crystal & symmetry & system & method & calculated band-gap energy [eV] & experiment \\
\hline
cubic AlTaO₄ & #216 & on the lattice of AlVO4 & QSGW & 9.0 & - \\
Ca2ZnTe3 & P6322 & - & HSE06 & 0.2 & - \\
rhombohedral HfSi₅C₆ & #146 & - & BLYP & 1.7 & - \\
A15 Cr₃Ge & - & -3% biaxial strain in the (001) plane & HSE06 & 0.0 & unstrained Cr3Ge (A15, Pm-3n): band gap = 0 eV (a metal, no gap) \\
monoclinic ordered AlP₀.₄As₀.₆ & #5 & - & SOGGA & 1.2 & - \\
Ga3SbNAs3 & Pmm2 & - & HSE06 & 0.0 & - \\
MgSbO2F & P21/m & +2% uniaxial strain along [001], other dimensions held & r²SCANh & 4.4 & - \\
tetragonal CoNi₅ & #123 & - & HSE03 & 0.0 & - \\
cubic ZrRuSe & #216 & - & AM05 & 0.0 & - \\
cubic AgRhCuSi & #216 & on the lattice of IrRhCuSi & LDA (VWN) & 0.0 & - \\
rhombohedral ordered Mg₀.₆Zn₀.₄O & #166 & - & GW (G₀W₀@r²SCAN) & 5.3 & - \\
NbTiMo4 & Cmm2 & - & HSE06 & 0.0 & - \\